When a neutral N vacancy defect (v_N) (site 4 of 5) in Al₂Ga₄N₅P (Cm, No. 8) (36-atom cell, from the pure elements) is calculated with r²SCAN, the ΔE_f is 4.33 eV.
We ran r²SCAN on Ge substituting for Si in tetragonal SiS2 (I-42d) (1 in 16) and found that its substitution energy E_sub is 1.02 eV.
We ran r²SCAN on a neutral O vacancy (site 1 of 7) in Sr2V2O7 (P-1) (44-atom cell, from the pure elements) and found that its ΔE_f is 4.38 eV.
When AlMg2SbO6 (R3) is calculated with r²SCAN, the harmonic mean of the directional hole effective masses is 2.040 m₀.
When BCdLiO₃(110) (P1̄, No. 2) (13.1 Å film) is calculated with GAM, the E_vac − E_CBM is 2.52 eV.
We ran r2SCAN+rVV10 on neutral interstitial H (Hᵢ) in Cd₂HgSe₆Zn₃ (P3m1, No. 156) (36-atom cell, from the pure elements) (remark: doubtful: it includes the strain energy of another functional's geometry) and found that its ΔE_f is 2.02 eV.
When a neutral Au-on-Ga antisite (Au_Ga) (4-fold site) in AuGa₂PdSr (Cmme, No. 67) (30-atom cell, from the pure elements) is calculated with OFR2 (remark: doubtful: it includes the strain energy of another functional's geometry), the ΔE_f is 0.22 eV.
We ran HSE03 on PdCu5 (Cmmm) and found that its density of states within about 0.4 eV of the Fermi energy is 0.233 states/eV per atom.
When a neutral Ni vacancy in NiO (Fm-3m) (32-atom cell, O-rich) is calculated with r²SCAN (remark: not the ground state), the ΔE_f is -0.77 eV.
When a two-dimensional structure of BiSb₃Te₆ (Pm, No. 6) (1 layer) is calculated with r2SCAN+D3(BJ), the E_vac − E_CBM is 4.21 eV.
We ran TASK on VMoIr6 (P-6m2) and found that its density of states within about 0.4 eV of the Fermi energy is 0.511 states/eV per atom.
When V substituting for Mo in MoFeGa (P-62m) (1 in 9) is calculated with r²SCAN, the a-axis lattice constant is 6.980 Å, the unit-cell edge length c is 2.769 Å, the mean dopant–neighbour distance over the 13 closest atoms is 2.677 Å and the atomic volume change ΔΩ/Ω_0 is -0.619 %.